DFT results

Cr8 Ru5, film with its surfaces parallel to the (10-11) planes, about 8 Å thick, with Ta for the outermost Cr by GGA-PBEsol -> work function 4.31 eV